Simulation summary

Within DFT-r2SCAN, YScZn2 [P4/mmm, tetragonal] is found to have a ρλ product along the least favorable axis of 24.3 ×10⁻¹⁶ Ω m².
K8PuO6 [R-3] was studied in DFT-HSE06, where its computed band gap equals 0.0 eV.
Within r²SCAN+U+rVV10 shifted to the HSE06 gap, Cs2SrMnCl6 [Fm-3m, cubic] is found to have a n(0) of 1.69, an optical dielectric constant of 2.84, an optical constant n at 589 nm of 1.71, a constringence of 47, a direct absorption edge (α = 1 μm⁻¹) of 6.44 eV and a computed absorption onset relative to the band gap of 0.69 eV.
CrMnCo2 [P4/mmm, tetragonal] was studied in DFT-r2SCAN, where its Im ε_inter at ħω = 3 eV equals 18 and its Im ε_inter at ħω = 5 eV equals 7.1.
Y4NiPt3 [Pm, monoclinic] was studied in DFT-r2SCAN, where its elastic stiffness constant C11 equals 150 GPa, its elastic stiffness constant C12 equals 101 GPa, its elastic stiffness constant C13 equals 70.3 GPa, its elastic stiffness constant C22 equals 141 GPa, its elastic stiffness constant C23 equals 92.8 GPa and its elastic stiffness constant C33 equals 120 GPa.
Ca2Fe2N3 [C2/m, monoclinic] was studied in DFT-r2SCAN, where its electron effective mass m* equals 1.90 m₀.
Within r²SCAN+rVV10 shifted to the HSE06 gap, Cs2Li2CeSe4 [C2/m] is found to have a n(0) of 2.26, an optical dielectric constant of 5.10, an optical constant n at 589 nm of 2.60, a long-wavelength refractive-index anisotropy of 0.155, an optical birefringence at 589 nm of 0.418 and a direct absorption edge (α = 1 μm⁻¹) of 2.15 eV.
C16H15CdClN2O2S [P-1, triclinic] was studied in r²SCAN+SOC, where its spin splitting ΔE_VB equals 0.00 meV, its spin-splitting parameter α of the valence band equals 0.00 eV Å, its energy separation of the spin-split conduction bands equals 0.00 meV and its CB spin-splitting coefficient α equals 0.00 eV Å.
Mn3Fe5O12 [P1] was studied in r²SCAN+U, where its shortest Mn–O bond length equals 1.87 Å and its shortest Fe–O bond length equals 1.92 Å.
Within DFT-r2SCAN, Rh2TeSeBr2 [Cm, monoclinic] is found to have a r2SCAN band gap without spin-orbit coupling of 0.83 eV.
Within DFT-r2SCAN, Ta5W4Au [P4/mmm, tetragonal] is found to have a Bader volume averaged over Ta sites of 14.7 Å³, a Bader volume averaged over W sites of 18.9 Å³ and a Bader volume averaged over Au sites of 21.2 Å³.
TlSnCl3 [R-3] was studied in r²SCAN+rVV10 shifted to the HSE06 gap, where its n(0) equals 2.02, its optical dielectric constant equals 4.10, its optical constant n at 589 nm equals 2.10, its long-wavelength refractive-index anisotropy equals 0.005, its optical birefringence at 589 nm equals 0.003 and its constringence equals 19.
Zr5TaZn4 [P4/mmm] was studied in DFT-r2SCAN, where its elastic stiffness constant C11 equals 131 GPa, its elastic stiffness constant C12 equals 122 GPa, its elastic stiffness constant C13 equals 101 GPa, its elastic stiffness constant C33 equals 138 GPa, its elastic stiffness constant C44 equals 76.8 GPa and its elastic stiffness constant C66 equals 65.4 GPa.
Within r²SCAN+rVV10, Rb2YScSe4 [P2/m, monoclinic] is found to have an electron density-of-states effective mass of 1.2 m₀, a N_c at 300 K of 3.5e+19 cm^-3, an energy of the next conduction band above the lowest one of 0.05 eV, a hole mass of 0.68 m₀, a density of states effective mass of holes of 1.2 m₀ and a N_v at 300 K of 3.5e+19 cm^-3.
Co2Ni2Ir5 [C2/m, monoclinic] was studied in DFT-r2SCAN, where its elastic stiffness constant C11 equals 403 GPa, its elastic stiffness constant C12 equals 226 GPa, its elastic stiffness constant C13 equals 236 GPa, its elastic stiffness constant C22 equals 416 GPa, its elastic stiffness constant C23 equals 199 GPa and its elastic stiffness constant C33 equals 405 GPa.
MgZn2WO6 [R3, rhombohedral] was studied in DFT-r2SCAN, where its elastic stiffness constant C11 equals 281 GPa, its elastic stiffness constant C12 equals 120 GPa, its elastic stiffness constant C13 equals 91.4 GPa, its elastic stiffness constant C33 equals 249 GPa, its elastic stiffness constant C44 equals 69.6 GPa and its elastic stiffness constant C14 equals 7.0 GPa.